compound  symmetry  functional  formation energy [eV atom⁻¹]
In3GaNAs3  R3m, No. 160  MACE-MPA-0 (machine-learned potential)  0.0